At the r²SCAN+rVV10 level, polar orthorhombic (Pca21) ZrO2 with C on 3.12% of the cation sites (stress-free, one quasi-random Zr31CO64 cell) shows an effective number of nearest neighbors of C of 3.0, an average bond length lav of C of 1.288 Å, an effective number of nearest neighbors of Zr of 6.7, an average bond length lav of Zr of 2.143 Å, an effective number of nearest neighbors of O of 3.2 and an average bond length lav of O of 2.100 Å.
At the DFT (r2SCAN) level, Zn replacing Si (ZnSi) in zinc-blende Ge0.5Si0.5 (space group No. 216) shows a Q_Bader(Zn), q = 0 of 0.21 e, a Q_Bader(Zn), q = -1 of 0.21 e and a Q_Bader(Zn), q = -2 of 0.22 e.